Computed values

molybdenum diphosphide (C2/m, no. 12) was studied in PBEsol+SOC (remark: doubtful: it includes the strain energy of another functional's geometry), where its energy relative to the Cmc21 phase equals 16.07 meV per atom. silicon monoselenide (F-43m, no. 216) was studied in r²SCAN (remark: doubtful: it includes the strain energy of another functional's geometry), where its energy relative to the Cmc21 phase equals 855.4 meV per atom.